When the H2SO5-induced oxidation in water of the Ge–Si linkage in a GeH(SiH3)(OH)–SiH3 cluster representing SiGe (3 further explicit waters, etchant at 1 mol/L, its parts already together, an alternative to the lowest path found, multistep oxidation) is calculated with ωB97M-V/SMD//B3LYP-D4 (remark: this method missed its lab check; ωB97M-V's barriers for Ge and SiGe are far above those from measured etch rates), the effective activation Gibbs energy at 25 °C (maximum rise above the lowest preceding minimum, reactants included) is 83.2 kJ/mol.
We ran ωB97M-V/SMD//B3LYP-D4 on the aqueous cleavage of the B-O bond of B(OH)2-OSi(OH)3 (a cluster model of borosilicate glass) by HF2⁻ (2 further explicit waters, etchant at 1 mol/L, associative path) (remark: this method missed its lab check) and found that its effective activation Gibbs energy at 25 °C (maximum rise above the lowest preceding minimum, reactants included) is 44.7 kJ/mol, its lg(k/s⁻¹) per bond from Eyring theory at 25 °C and c(etchant) = 1 mol/L is 5.0 and its dilute-limit log k at 25 °C (k = second-order Eyring rate constant per bond in M⁻¹ s⁻¹) is 5.0.
We ran r²SCAN-D4/SMD//B3LYP-D4 on water attack on cluster-modeled SiO2 (Si(OSiH3)2(OH)-OH) with Si-O bond rupture in aqueous solution (3 further explicit waters, in pure water, an alternative to the lowest path found, associative path) (remark: this method missed its lab check) and found that its effective activation Gibbs energy at 25 °C (maximum rise above the lowest preceding minimum, reactants included) is 77.5 kJ/mol.
When the B-O bond-breaking reaction in wet etching of borosilicate glass (modeled as a B(OH)2-OSi(OH)3 cluster) by aqueous HF (6 further explicit waters, etchant at 1 mol/L, associative path) is calculated with ωB97M-V/SMD//B3LYP-D4 (remark: this method missed its lab check), the effective activation Gibbs energy at 25 °C (maximum rise above the lowest preceding minimum, reactants included) is 40.0 kJ/mol, the lg(k/s⁻¹) per bond from Eyring theory at 25 °C and c(etchant) = 1 mol/L is 5.8 and the dilute-limit log k at 25 °C (k = second-order Eyring rate constant per bond in M⁻¹ s⁻¹) is 5.8.
We ran r²SCAN-D4/SMD//B3LYP-D4 on N(CH3)4⁺-assisted Si–N cleavage by aqueous OH⁻ in the Si(CH3)3-NHSiH3 model of SiCN (3 further explicit waters, etchant at 1 mol/L, its parts already together, associative path) (remark: this method missed its lab check; ωB97M-V's Si-N barriers are far below those from measured etch rates) and found that its effective activation Gibbs energy at 25 °C (maximum rise above the lowest preceding minimum, reactants included) is 85.2 kJ/mol and its log10 of the Eyring rate constant per bond (s⁻¹) at 25 °C and 1 M preassociated etchant is -2.1.
We ran r²SCAN-D4/SMD//B3LYP-D4 on the aqueous cleavage of the Si-N bond of Si(OPO(OH)2)(OH)2-NHSiH3 (a cluster model of nitride in phosphoric acid) by HO2⁻ (keeping its O-O bond) (3 further explicit waters, etchant at 1 mol/L, an alternative to the lowest path found, associative path) (remark: this method missed its lab check; ωB97M-V's Si-N barriers are far below those from measured etch rates) and found that its effective activation Gibbs energy at 25 °C (maximum rise above the lowest preceding minimum, reactants included) is 63.5 kJ/mol.
We ran ωB97M-V/C-PCM//B3LYP-D4 on In–N bond cleavage in InCl2(H2O)-NHIn(OH)2(H2O) (a cluster model of InN) by HCl in aqueous solution (3 further explicit waters, etchant at 1 mol/L, its parts already together, a path on which the metal first binds the new group) (remark: this method missed its lab check; the metal has fewer neighbors than in many solids, so may react far more easily than its film; the metal may hold too few waters; ωB97M-V's barriers on metals are below measured ones; forms with a further bridge, which can be much lower, were left out) and found that its effective activation Gibbs energy at 25 °C (maximum rise above the lowest preceding minimum, reactants included) is 70.1 kJ/mol and its log10 of the Eyring rate constant per bond (s⁻¹) at 25 °C and 1 M preassociated etchant is 0.5.
We ran LC-ωPBE-D3(BJ)/SMD//B3LYP-D4 on the aqueous cleavage of the Si-O bond of Si(OH)2-O in the ring Si(OH)2O(SiH2O) (a cluster model of strained SiO2) by HF with HCl (3 further explicit waters, etchant at 1 mol/L, its parts already together, associative path) (remark: this method missed its lab check) and found that its effective activation Gibbs energy at 25 °C (maximum rise above the lowest preceding minimum, reactants included) is 31.3 kJ/mol and its log10 of the Eyring rate constant per bond (s⁻¹) at 25 °C and 1 M preassociated etchant is 7.3.
When the H2C2O4-mediated scission of the Ti–O bond of the TiO2 cluster model Ti(OH)3-OTi(OH)3 in water (3 further explicit waters, etchant at 1 mol/L, a path on which the metal first binds the new group) is calculated with ωB97M-V/C-PCM//B3LYP-D4 (remark: this method missed its lab check; the metal has fewer neighbors than in many solids, so may react far more easily than its film; the metal may hold too few waters; ωB97M-V's barriers on metals are below measured ones; forms with a further bridge, which can be much lower, were left out), the effective activation Gibbs energy at 25 °C (maximum rise above the lowest preceding minimum, reactants included) is 56.9 kJ/mol and the lg(k/s⁻¹) per bond from Eyring theory at 25 °C and c(etchant) = 1 mol/L is 2.8.
When the aqueous cleavage of the Si-O bond of Si(OH)3-OSiH3 (a cluster model of SiO2) by H3PO4 (6 further explicit waters, etchant at 1 mol/L, associative path) is calculated with r²SCAN-D4/SMD//B3LYP-D4 (remark: this method missed its lab check), the effective activation Gibbs energy at 25 °C (maximum rise above the lowest preceding minimum, reactants included) is 67.4 kJ/mol and the lg(k/s⁻¹) per bond from Eyring theory at 25 °C and c(etchant) = 1 mol/L is 1.0.
When Si-Si bond oxidation by H2O2 in water (silicon cluster model Si(SiH3)(OH)2-SiH3) (4 further explicit waters, etchant at 1 mol/L, multistep oxidation) is calculated with ωB97M-V/SMD//B3LYP-D4 (remark: this method missed its lab check), the effective activation Gibbs energy at 25 °C (maximum rise above the lowest preceding minimum, reactants included) is 89.3 kJ/mol, the lg(k/s⁻¹) per bond from Eyring theory at 25 °C and c(etchant) = 1 mol/L is -2.9 and the dilute-limit log k at 25 °C (k = second-order Eyring rate constant per bond in M⁻¹ s⁻¹) is -2.9.
When the aqueous cleavage of the Si-O bond of SiF3-OTi(OH)3 (a cluster model of a silicate of Ti) by HF2⁻ (3 further explicit waters, etchant at 1 mol/L, an alternative to the lowest path found, associative path) is calculated with r²SCAN-D4/SMD//B3LYP-D4 (remark: this method missed its lab check; the metal has fewer neighbors than in many solids, so may react far more easily than its film; the metal may hold too few waters; forms with a further bridge, which can be much lower, were left out), the effective activation Gibbs energy at 25 °C (maximum rise above the lowest preceding minimum, reactants included) is 66.9 kJ/mol.
When Si–O bond cleavage in Si(CH2CH2CF3)(CH3)2-OSiH3 (silylated oxide or low-k film cluster model) by OH⁻ in aqueous solution (3 further explicit waters, etchant at 1 mol/L, associative path) is calculated with ωB97M-V/C-PCM//B3LYP-D4 (remark: this method missed its lab check), the effective activation Gibbs energy at 25 °C (maximum rise above the lowest preceding minimum, reactants included) is 68.3 kJ/mol and the lg(k/s⁻¹) per bond from Eyring theory at 25 °C and c(etchant) = 1 mol/L is 0.8.
When Ge-H scission in the SiGe cluster model Ge(SiH3)3-H by H2O, assisted by NH3, in water (3 further explicit waters, etchant at 1 mol/L, direct path with no adduct) is calculated with PBE0-D3(BJ)/SMD//B3LYP-D4 (remark: this method missed its lab check; ωB97M-V's barriers for Ge and SiGe are far above those from measured etch rates), the effective activation Gibbs energy at 25 °C (maximum rise above the lowest preceding minimum, reactants included) is 134.0 kJ/mol and the lg(k/s⁻¹) per bond from Eyring theory at 25 °C and c(etchant) = 1 mol/L is -10.7.
We ran LC-ωPBE-D3(BJ)/SMD//B3LYP-D4 on Ti–O bond cleavage in Ti(OH)3-OTi(OH)3 (a cluster model of TiO2) by H3PO4 in aqueous solution (4 further explicit waters, etchant at 1 mol/L, a path on which the metal first binds the new group) (remark: this method missed its lab check; a lower path may exist; the metal has fewer neighbors than in many solids, so may react far more easily than its film; the metal may hold too few waters; ωB97M-V's barriers on metals are below measured ones; forms with a further bridge, which can be much lower, were left out) and found that its effective activation Gibbs energy at 25 °C (maximum rise above the lowest preceding minimum, reactants included) is 43.9 kJ/mol and its lg(k/s⁻¹) per bond from Eyring theory at 25 °C and c(etchant) = 1 mol/L is 5.1.
We ran ωB97M-V/SMD//B3LYP-D4 on the aqueous cleavage of the Si-As bond of SiF3-AsH2 (a cluster model of arsenic-doped silicon) by water (3 further explicit waters, in pure water, associative path) (remark: this method missed its lab check) and found that its effective activation Gibbs energy at 25 °C (maximum rise above the lowest preceding minimum, reactants included) is 55.5 kJ/mol and its log₁₀(k_TST/s⁻¹) per bond (pure H₂O, 25 °C) is 3.1.